Cd2MgS2Te [P3m1, #156] | SevenNet-l3i5 (machine-learned potential) | lowest zone-center optical phonon frequency (negative if imaginary) 35.63 1/cm